compound & symmetry & case & method & remark & result \\
\hline
HfSeS & P$\bar{3}$m1 & (0001) plane strained biaxially by -3% & PBE+D3(BJ) & - & strain normal to the (0001) plane 1.230 % \\
CoB & Pnma & - & DFT (LDA) & doubtful & density of states within about 0.2 eV of the Fermi level 0.169 states/eV per atom \\